DFT results

- ZnAl2Ir2O7 (11-20) surface (space group R3m): r2SCAN ionization potential (IP) 4.77 eV
- TaN (space group P-62m), (10-10) surface: r2SCAN+rVV10 γ_surf 3.63 J/m2
- GaAlO3 (space group R-3), ion: Cu, by: interstitial: the learned potential PET-MAD (on structures that it relaxed and DFT didn't) Cu interstitial migration barrier (MLIP) 1.92 eV, Em (Cu_i, 3D, MLIP) 1.92 eV
- slab of platinum on iridium on gold (111) strained by +1.7% and held at 100 Pa and 70 °C: RPBE lowest second-layer exchange energy 0.11 eV, O + H barrier height 1.03 eV, E_act for OH + H 0.70 eV
- BaNiTeO6 (space group P312), (0001) surface, no spin: r2SCAN+rVV10 γ_surf 1.10 J/m2
- ε-Ti2N (110) surface (space group P4_2/mnm): the study of a molecule's splitting in DFT (r2SCAN, on a path from the gas that only a learned potential relaxed) (remark: on (110)) r2SCAN activation energy for H2 dissociation from the gas phase 0.00 eV
- as-grown Ge:Zn (Zn concentration 10^15.4 cm⁻³, growth at 700 °C): VASP (PBEsol) (remark: in holes, at the solubility limit) log10 of the maximum achievable doping in cm⁻³ 19.89
- La2YIr3Sn3 (space group Amm2): PBE density 10.54 g/cc, energy above the convex hull of competing phases 8 meV/atom, cohesive energy (E_coh) 5.71 eV/atom, DOS(EF) 0.71 per eV per atom
- Pt3Bi4Te2 (space group P31m): rev-vdW-DF2 E_f -0.27 eV/atom
- InRh3V4O16 (space group P2/m): r2SCAN energy above the convex hull of competing phases 6 meV/atom
- Na2WO4 (space group Fddd): r2SCAN E_f -2.29 eV/atom; vs observed: Na2WO4 (Fd-3m): formation enthalpy = -369 kcal/mol (298 K)
- LaRhBi (space group Pnma): r2SCAN total magnetic moment per atom 0.00 μB/atom